r2SCAN on HSE06 geometries gives Fe at an interstitial site in gallium arsenide (charge +1, spin 3/2, about C3v symmetry, nucleus: Ga with 4 As at 2.45 to 2.47 Å, 4.74 Å from the atom with the most spin, mean of 3 alike) (remark: the isotropic part lacks core polarization; in a test radical the isotropic part was over 25% off the all-electron value) an A_iso(⁶⁹Ga) of 5.44 MHz and an axial hyperfine coupling constant b of ⁶⁹Ga (with A∥ = a + 2b) of 0.53 MHz.
DFT-HSE06 predicts that a Nb dopant on a Ga site in gallium phosphide (charge +1, spin 1/2, about D2d symmetry, nucleus: Ga with 4 P at 2.35 to 2.41 Å, 3.88 Å from the atom with the most spin, mean of 4 alike) (remark: the isotropic part lacks core polarization) has an A_iso(⁶⁹Ga) of 4.12 MHz and an axial hyperfine coupling constant b of ⁶⁹Ga (with A∥ = a + 2b) of -0.79 MHz.
PBEsol on HSE06 geometries predicts that a defect pair of a Zn dopant on a Ga site and a Ca dopant on a Ga site in beta-gallium oxide (C2/m, #12) (charge -1, spin 1/2, on the Ga site with 4 O at a mean 1.84 Å and the Ga site with 6 O at a mean 2.00 Å, about C1 symmetry, nucleus: Ga with 4 O at 1.83 to 1.87 Å, 3.38 Å from the atom with the most spin) (remark: the isotropic part lacks core polarization) has an A_iso(⁶⁹Ga) of -21.7 MHz and an axial hyperfine coupling constant b of ⁶⁹Ga (with A∥ = a + 2b) of 0.65 MHz.
r2SCAN on HSE06 geometries predicts that a defect pair of a Ga vacancy and a Mn dopant on a Ga site in gallium nitride (charge +1, spin 2, about C1 symmetry, nucleus: Ga with 4 N at 1.93 to 1.97 Å, 6.1 Å from the atom with the most spin) (remark: a state with opposed spins is lower; the ground state is unsure; the isotropic part lacks core polarization; in a test radical the isotropic part was over 25% off the all-electron value) has an A_iso(⁶⁹Ga) of -23.2 MHz and an axial hyperfine coupling constant b of ⁶⁹Ga (with A∥ = a + 2b) of 0.26 MHz.